Compound; Space group; System; observed; Theory; Remark; Result
orthorhombic iron(II) sulfide; Pnma, No. 62; (001) face, 5.6 Å film; -; optB86b-vdW; doubtful; density of states within about 0.2 eV of the Fermi level 0.511 states/eV per atom
wurtzite AlN; P63mc; (10-10) surface, 13.6 Å film; bulk AlN (P63mc): band gap = 6.1 eV; HSE06@PBE; -; calculated smallest direct gap 4.109 eV